{"formula": "Fe2NiIr", "sg": "Cmmm", "xc": "r2SCAN", "volume [Å³/atom]": 12.4}